formula & case & functional & remark & vertical emission energy if radiative (electron capture at charge +3) [eV] & vertical photoionization energy (electron release from charge +2) [eV] \\
\hline
baddeleyite-type hafnium dioxide & nearest-neighbor C$_{O}$–V$_{O}$ pair, at O sites with 3 Hf neighbors (average 2.08 Å) and 3 Hf neighbors (average 2.08 Å), spin moment 1 μB in the +3 charge state and 0 μB in the +2 charge state, with the +2 charge state in a metastable structure & hybrid DFT (HSE06) & it has rearranged away from the named sites; one charge is never the lowest (negative U); such energies were too low in their lab check & 1.76 & 4.14 \\